Computed values

## RuCo$_{2}$NiAl$_{4}$ [P4/mmm, No. 123], (100)-plane biaxial strain: +2.4%, cell clamped out of plane
HSE03 results
theoretical energy band gap: 0.00 eV

## In$_{5}$GaN$_{5}$As [Cm, No. 8], +2% (001) biaxial strain
PET-MAD-S 1.6 (machine-learned potential) results
strain energy: 7.224 meV per atom
direction-averaged in-plane stress σ$_{ip}$ (positive for tension): 3.425 GPa